Within HSE06 on r2SCAN+rVV10 geometries, the polar Pca2₁ phase of HfO₂ with 6.25 cat.% Ce (film constrained in plane to the (001) net of the polar phase, biaxially strained by +3%, own lowest-energy orientation, alloy modeled by one Hf₃₀Ce₂O₆₄ SQS) (remark: not checked against measurements) is found to have a highest occupied level relative to that of the polar Pca2_1 film, aligned at the anions of -0.01 eV and a conduction-band offset relative to the polar Pca21 film (anion-aligned) of 0.07 eV. orthorhombic antipolar Hf₀.₅Zr₀.₅O₂ (space group No. 61, Pbca) containing gallium on 12.5% of its cation sites and charge-balancing oxygen vacancies on 3.12% of its O sites (film constrained in plane to the (001) net of the polar phase, biaxially strained by +2%, own lowest-energy orientation, alloy modeled by one Hf₁₄Zr₁₄Ga₄O₆₂ SQS) was studied in HSE06 on r2SCAN+rVV10 geometries (remark: not checked against measurements; the polar phase is strongly distorted), where its highest occupied level relative to that of the polar Pca2_1 film, aligned at the anions equals 0.07 eV and its conduction-band offset relative to the polar Pca21 film (anion-aligned) equals -0.01 eV. Within HSE06 on r2SCAN+rVV10 geometries, orthorhombic antipolar HfO₂ (space group No. 61, Pbca) containing scandium on 6.25% of its cation sites and charge-balancing oxygen vacancies on 1.56% of its O sites (film constrained in plane to the (001) net of the polar phase, biaxially strained by +2%, own lowest-energy orientation, alloy modeled by one Hf₃₀Sc₂O₆₃ SQS) (remark: not checked against measurements) is found to have a highest occupied level relative to that of the polar Pca2_1 film, aligned at the anions of -0.09 eV and a conduction-band offset relative to the polar Pca21 film (anion-aligned) of 0.04 eV. orthorhombic antipolar ZrO₂ (space group No. 61, Pbca) containing lanthanum on 6.25% of its cation sites and charge-balancing oxygen vacancies on 1.56% of its O sites (film constrained in plane to the (111) net of the polar phase, biaxially strained by -3%, own lowest-energy orientation, alloy modeled by one Zr₃₀La₂O₆₃ SQS) was studied in HSE06 on r2SCAN+rVV10 geometries (remark: not checked against measurements), where its highest occupied level relative to that of the polar Pca2_1 film, aligned at the anions equals 0.01 eV and its conduction-band offset relative to the polar Pca21 film (anion-aligned) equals -0.27 eV. orthorhombic Hf₀.₅Zr₀.₅O₂ (space group Pbca, antipolar) (film constrained in plane to the (101) net of the polar phase, biaxially strained by +2%, own lowest-energy orientation, alloy modeled by one Hf₁₆Zr₁₆O₆₄ SQS) was studied in HSE06 on r2SCAN+rVV10 geometries (remark: not checked against measurements), where its highest occupied level relative to that of the polar Pca2_1 film, aligned at the anions equals -0.12 eV and its conduction-band offset relative to the polar Pca21 film (anion-aligned) equals -0.24 eV. Within HSE06 on r2SCAN+rVV10 geometries, the nonpolar orthorhombic Pbcn polymorph of HfO₂ at an Ti cation fraction of 6.25% (film constrained in plane to the (001) net of the polar phase, biaxially strained by +1%, own lowest-energy orientation, alloy modeled by one Hf₃₀Ti₂O₆₄ SQS) (remark: not checked against measurements) is found to have a highest occupied level relative to that of the polar Pca2_1 film, aligned at the anions of -0.19 eV and a conduction-band offset relative to the polar Pca21 film (anion-aligned) of 0.07 eV. t-phase ZrO₂ (space group P42/nmc) (lattice-matched to the polar phase's (101) plane under -3% biaxial strain, in its own preferred orientation by energy) was studied in HSE06 on r2SCAN+rVV10 geometries (remark: not checked against measurements), where its highest occupied level relative to that of the polar Pca2_1 film, aligned at the anions equals -0.05 eV and its conduction-band offset relative to the polar Pca21 film (anion-aligned) equals 0.17 eV. Within HSE06 on r2SCAN+rVV10 geometries, polar o-Hf₀.₅Zr₀.₅O₂ co-doped on the cation sublattice with La (6.25%) and Ta (6.25%) (film constrained in plane to the (001) net of the polar phase, biaxially strained by 0%, own lowest-energy orientation, alloy modeled by one Hf₁₄Zr₁₄La₂Ta₂O₆₄ SQS) (remark: not checked against measurements) is found to have a highest occupied level relative to that of the polar Pca2_1 film, aligned at the anions of 0.00 eV and a conduction-band offset relative to the polar Pca21 film (anion-aligned) of 0.00 eV. Ba-substituted polar orthorhombic ZrO₂ with Ba on 6.25% of cation sites and 3.12% of the O sites vacant to compensate it (film constrained in plane to the (111) net of the polar phase, biaxially strained by 0%, own lowest-energy orientation, alloy modeled by one Zr₃₀Ba₂O₆₂ SQS) was studied in HSE06 on r2SCAN+rVV10 geometries (remark: not checked against measurements), where its highest occupied level relative to that of the polar Pca2_1 film, aligned at the anions equals 0.00 eV and its conduction-band offset relative to the polar Pca21 film (anion-aligned) equals 0.00 eV. orthorhombic antipolar HfO₂ (space group No. 61, Pbca) containing indium on 6.25% of its cation sites and charge-balancing oxygen vacancies on 1.56% of its O sites (film constrained in plane to the (111) net of the polar phase, biaxially strained by -2%, own lowest-energy orientation, alloy modeled by one Hf₃₀In₂O₆₃ SQS) was studied in HSE06 on r2SCAN+rVV10 geometries (remark: not checked against measurements), where its highest occupied level relative to that of the polar Pca2_1 film, aligned at the anions equals -0.11 eV and its conduction-band offset relative to the polar Pca21 film (anion-aligned) equals -0.09 eV. vacancy-containing Hf₀.₅Zr₀.₅O₂, antipolar o-phase (Pbca), 3.12% of O lattice sites unoccupied without compensation (film constrained in plane to the (111) net of the polar phase, biaxially strained by 0%, own lowest-energy orientation, alloy modeled by one Hf₁₆Zr₁₆O₆₂ SQS) was studied in HSE06 on r2SCAN+rVV10 geometries (remark: not checked against measurements), where its highest occupied level relative to that of the polar Pca2_1 film, aligned at the anions equals -0.02 eV and its conduction-band offset relative to the polar Pca21 film (anion-aligned) equals 0.04 eV. Within HSE06 on r2SCAN+rVV10 geometries, the antipolar Pbca phase of HfO₂ with 3.12% of anion sites occupied by N and 1.56% of O sites left vacant for charge compensation (Hf₃₂O₆₁N₂ cell, energetically most favorable orientation of this phase when held to the polar phase's (111) plane at -2% equibiaxial strain) (remark: not checked against measurements) is found to have a highest occupied level relative to that of the polar Pca2_1 film, aligned at the anions of 0.11 eV and a conduction-band offset relative to the polar Pca21 film (anion-aligned) of -0.14 eV. Within HSE06 on r2SCAN+rVV10 geometries, antipolar orthorhombic (Pbca) Hf0.5Zr0.5O2 with N on 3.12% of the anion sites and compensating vacancies on 1.56% of the O sites (clamped to the polar phase's (111) plane at -2% biaxial strain, in its own lowest orientation, one quasi-random Hf16Zr16O61N2 cell) (remark: not checked against measurements) is found to have a highest occupied level relative to that of the polar Pca2_1 film, aligned at the anions of 0.07 eV and a conduction-band offset relative to the polar Pca21 film (anion-aligned) of 0.09 eV. Within HSE06 on r2SCAN+rVV10 geometries, monoclinic (P21/c) HfO2 with La on 6.25% of the cation sites and Ta on 6.25% of the cation sites (clamped to the polar phase's (001) plane at +2% biaxial strain, in its own lowest orientation, one quasi-random Hf28La2Ta2O64 cell) (remark: not checked against measurements) is found to have a highest occupied level relative to that of the polar Pca2_1 film, aligned at the anions of 0.07 eV and a conduction-band offset relative to the polar Pca21 film (anion-aligned) of -0.07 eV.